Compound	Symmetry	Theory	Bulk elastic modulus [GPa]
Ca8SnGeP2	I4/mmm	HSE06	40